Formula, Space group, Case, Theory, Energy relative to the unstrained cell [meV/atom], "Mean in-plane stress, positive in tension [GPa]"
CaAl₂C₂ (calcium aluminum carbide), P3̄m1, "-3.6% biaxial strain in the (0001) plane, other dimensions held", PBEsol, 43.05, -16.05